First-principles data

## polar orthorhombic (Pca21) HfO2 with Sc on 6.25% of the cation sites and P on 6.25% of the cation sites, stress-free, one quasi-random Hf28Sc2P2O64 cell
r²SCAN+rVV10 results
Born effective charge Z* of Sc (average): 4.00 e
Born effective charge Z* of Hf (average): 5.18 e
Born effective charge Z* of P (average): 4.43 e
Born effective charge Z* of O (average): -2.53 e